Calculated properties

r2SCAN-D4//ωB97X-D3(BJ) predicts that the gas-phase dissociative electron attachment e⁻ + Ru(Me-amd)2(CO)2 → Ru(Me-amd)2(CO)⁻ (rearranged) + CO (Me-amd: N,N'-dimethylacetamidinato) (remark: not checked against measurements) has a thermochemical reaction threshold ΔE(0 K) of 1.17 eV.
ωB97M-V//ωB97X-D3(BJ) gives the gas-phase ion-pair formation e⁻ + MoCl(PMe3) → Mo(PMe3)⁺ + Cl⁻ + e⁻ (remark: not checked against measurements) a thermochemical reaction threshold ΔE(0 K) of 6.33 eV.
ωB97M-V//ωB97X-D3(BJ) predicts that the gas-phase dissociative ionization e⁻ + SiH4 → SiH3 + H⁺ + 2 e⁻ (remark: not checked against measurements) has a thermochemical reaction threshold ΔE(0 K) of 17.37 eV.
ωB97M-V//ωB97X-D3(BJ) predicts that the gas-phase dissociative electron attachment e⁻ + InMe2F → InMe2 + F⁻ (remark: not checked against measurements) has a thermochemical reaction threshold ΔE(0 K) of 1.89 eV.
r2SCAN-D4//ωB97X-D3(BJ) predicts that the Cl⁻ + Ga(NH3)⁺ ion-pair channel of gas-phase GaCl(NH3) under electron impact (remark: not checked against measurements) has a thermochemical reaction threshold ΔE(0 K) of 6.34 eV.
CCSD(T)//ωB97X-D3(BJ) predicts that dissociative electron ionisation of an isolated ICl3 molecule into ICl2⁺, atomic chlorine and 2 outgoing electrons (remark: not checked against measurements) has a thermochemical reaction threshold ΔE(0 K) of 10.48 eV.
B2GP-PLYP-D3(BJ)//ωB97X-D3(BJ) gives the gas-phase dissociative ionization e⁻ + Si(tBu)F2 → SiF2⁺ + tBu + 2 e⁻ (remark: not checked against measurements) a thermochemical reaction threshold ΔE(0 K) of 12.07 eV.
r2SCAN-D4//ωB97X-D3(BJ) predicts that dissociative ionization of gaseous V(O)H3 into VH3 + O⁺ + 2 e⁻ by electron impact (remark: not checked against measurements) has a thermochemical reaction threshold ΔE(0 K) of 20.28 eV.
B2GP-PLYP-D3(BJ)//ωB97X-D3(BJ) gives the dissociative attachment process e + WH2F3 → H + WHF3⁻ in the gas phase (remark: not checked against measurements; a ground state's spin is unsure) a thermochemical reaction threshold ΔE(0 K) of 0.66 eV.
PBE0-D3(BJ)//ωB97X-D3(BJ) predicts that the gas-phase dissociative ionization e⁻ + SnH3(tBu) → SnH2(tBu) + H⁺ + 2 e⁻ (remark: not checked against measurements) has a thermochemical reaction threshold ΔE(0 K) of 16.71 eV.
r2SCAN-D4//ωB97X-D3(BJ) gives the gas-phase ion-pair formation e⁻ + ZrF4(NH3) → ZrF3(NH3)⁺ + F⁻ + e⁻ (remark: not checked against measurements) a thermochemical reaction threshold ΔE(0 K) of 9.44 eV.
CCSD(T)//ωB97X-D3(BJ) gives the gas-phase ion-pair formation e⁻ + InMe(NH2) → In(NH2)⁺ + CH3⁻ + e⁻ (remark: not checked against measurements) a thermochemical reaction threshold ΔE(0 K) of 8.61 eV.